First-principles data

The initial uptake of HfCl4 after the inhibitor 3-hexyne (100 Pa; a full layer wherever it stays) on clean copper (111) versus OH-terminated amorphous Ta2O5 (4.7 OH/nm²) (precursor pressure of 10 Pa) was studied in transition-state theory on r2SCAN+rVV10 (no better than guessing on published processes) (remark: this method missed its lab check on sticking probabilities; first steps on ideal surfaces, not a film's selectivity; one patch of a glass that a learned potential made; the limits are for a further step that takes 1 s or no time; the slab has a lower form; this approach missed its lab check on selectivity; uptake on Cu(111) is rough; uptake on Ta2O5 may be too high), where its lower bound on the base-10 logarithm of the uptake rate on Cu(111) relative to Ta2O5 at 250 °C equals -10.5, its lower bound on the base-10 logarithm of the uptake rate on Cu(111) relative to Ta2O5 at 350 °C equals -11.3, its upper limit of log10 of the uptake rate on Cu(111) over that on Ta2O5 at 250 °C equals -0.1 and its upper limit of log10 of the uptake rate on Cu(111) over that on Ta2O5 at 350 °C equals -0.3.